SCAN run on orthorhombic Zr2Ge3SiN8 (space group Imm2, orthorhombic), neutral V_Zr center, relative to the pure elements, supercell of 28 atoms (remark: doubtful: it includes the strain energy of another functional's geometry) finished: formation energy E_f = 10.8 eV
PET-OMat-S (machine-learned potential) run on Ca2RhPd (space group Fm-3m), neutral Ca-on-Pd antisite, 32-atom cell, from the pure elements finished: formation energy E_f = 1.2 eV
PBEsol run on tetragonal intermetallic MoPd3 (space group I4/mmm, tetragonal), neutral Mo_Pd center (site 2 of 2), 36-atom host supercell, Mo-rich regime finished: formation energy E_f = 0.6 eV
PET-OMat-S (machine-learned potential) run on hexagonal intermetallic HfRhSn (space group P-62c, hexagonal), neutral V_Rh center (10-fold site), relative to the pure elements, supercell of 36 atoms finished: formation energy E_f = 2.7 eV
PBEsol run on tetragonal MoSi (molybdenum silicide) (space group P4/nmm, tetragonal), neutral B_i center, 32-atom host supercell, Mo-rich regime finished: formation energy E_f = 1.1 eV
AM05 run on Nb6NiAu (space group Pm-3), neutral Au vacancy, 32-atom cell, from the pure elements (remark: doubtful: it includes the strain energy of another functional's geometry) finished: formation energy E_f = 3.7 eV
PBEsol run on trigonal Hf3VC2As2 (space group P3m1, trigonal), neutral Va_As center (next to 6 Hf), relative to the pure elements, supercell of 32 atoms finished: formation energy E_f = 2.5 eV
PBEsol run on orthorhombic In3Ga3S8 (indium gallium sulfide) (space group Imm2, orthorhombic), neutral V_S center (site 4 of 4), relative to the pure elements, supercell of 28 atoms finished: formation energy E_f = 1.8 eV
r2SCAN+rVV10 run on hexagonal Hf3Rh3Ni2B (hafnium rhodium nickel boride) (space group P-62m, hexagonal), neutral Ni_Hf center, relative to the pure elements, supercell of 27 atoms finished: formation energy E_f = 2.4 eV
optB86b-vdW run on rhombohedral KNa2Ag3P2 (potassium sodium silver phosphide) (space group R-3m, rhombohedral), neutral V_Na center, relative to the pure elements, supercell of 32 atoms (remark: doubtful: it includes the strain energy of another functional's geometry) finished: formation energy E_f = 1.8 eV
PBEsol run on orthorhombic Sc4AsBi3 (space group Cmmm, orthorhombic), neutral V_Bi center (site 1 of 2), relative to the pure elements, supercell of 32 atoms finished: formation energy E_f = 2.3 eV
MACE-MPA-0+D3(BJ) (machine-learned potential) run on orthorhombic Cd4Hg3Te7 (cadmium mercury telluride) (space group Imm2, orthorhombic), neutral Te_Hg center (site 2 of 3), relative to the pure elements, supercell of 28 atoms finished: formation energy E_f = 1.1 eV